K2NiAs2 (space group Cmcm)
functional: r2SCAN+rVV10
E_f: -0.53 eV/atom

Na3Mn2P3 (space group P21/m)
functional: DFT (r2SCAN)
volume: 20.8 Å³/atom

GaScO2 (space group Cmcm, orthorhombic)
functional: DFT (r2SCAN)
net magnetization: 0.00 μ_B/atom

Pt8ReO32PS6 (space group P2, monoclinic)
functional: DFT (r2SCAN)
calculated density: 6.17 g/cm³
E_hull (compound itself excluded from the hull): 33 meV/atom
E_coh: 4.51 eV/atom